Q: What does GGA-PBE give for a free-standing 2D crystal of NbS2?
A: The vacuum work function is 6.08 eV.